{"compound": "YCoIn5", "space_group": "P4/mmm", "method": "TM", "density of states within about 0.2 eV of the Fermi level [states/eV per atom]": 0.355}
{"compound": "Ta3CrAl2C2", "space_group": "P3m1", "method": "r2SCAN", "density of states within about 0.2 eV of the Fermi level [states/eV per atom]": 0.358}
{"compound": "CrAl3", "space_group": "I4/mmm", "method": "LDA", "remark": "not the ground state", "density of states within about 0.2 eV of the Fermi level [states/eV per atom]": 0.410, "spin polarisation near the Fermi level [%]": 11.74, "largest spin moment on one atom [μB]": 2.515}
{"compound": "Fe3Co4Sn2", "space_group": "P-3m1", "system": "on the lattice of Fe3Co4Ge2", "method": "r2SCAN", "density of states within about 0.2 eV of the Fermi level [states/eV per atom]": 0.404, "spin polarisation near the Fermi level [%]": -25.16, "largest spin moment on one atom [μB]": 2.970}
{"compound": "MnCoZn6", "space_group": "Fm-3m", "method": "r2SCAN", "density of states within about 0.2 eV of the Fermi level [states/eV per atom]": 0.572, "spin polarisation near the Fermi level [%]": -45.88, "largest spin moment on one atom [μB]": 3.208}
{"compound": "Sn2PbBi2", "space_group": "I4/mmm", "method": "optB86b-vdW", "density of states within about 0.2 eV of the Fermi level [states/eV per atom]": 0.518}
{"compound": "V5Ru3", "space_group": "P4/mmm", "method": "HSE06", "density of states within about 0.2 eV of the Fermi level [states/eV per atom]": 0.710}
{"compound": "Co7PtNi2", "space_group": "P3m1", "method": "r2SCAN", "density of states within about 0.2 eV of the Fermi level [states/eV per atom]": 0.711, "spin polarisation near the Fermi level [%]": -62.04, "largest spin moment on one atom [μB]": 1.975}
{"compound": "LaLu5IrTe2", "space_group": "Amm2", "method": "MS-PBEl", "density of states within about 0.2 eV of the Fermi level [states/eV per atom]": 0.775}
{"compound": "TaIr7", "space_group": "Fm-3m", "method": "PBEsol", "density of states within about 0.2 eV of the Fermi level [states/eV per atom]": 0.786}
{"compound": "TaPd6Zn", "space_group": "P4/mmm", "system": "at 6 GPa", "method": "PBEsol", "remark": "doubtful", "density of states within about 0.2 eV of the Fermi level [states/eV per atom]": 0.418}
{"compound": "Ta4Pt5Pd", "space_group": "P4/mmm", "system": "+3% uniaxial strain along [100]", "method": "MS-PBEl", "density of states within about 0.2 eV of the Fermi level [states/eV per atom]": 0.696}